Computed values

With r2SCAN+rVV10, we obtain for Ru(EtCp)2 adsorbed on bare Ta (110) (molecularly adsorbed at 0.81 per nm²) (remark: partly dissociated, with a bond stretched by over 18%; at best metastable, as a reacted form is lower in r2SCAN+rVV10) a largest Δd(Ru-C) on adsorption of 1.113 Å and a largest change in carbon-carbon bond length on adsorption of 0.140 Å.